Simulation summary

Compound; Space group; Theory; h⁺ polaron eff. mass [mₑ]
Ba3Sr2Si2N6; C2/c; r2SCAN; 5.0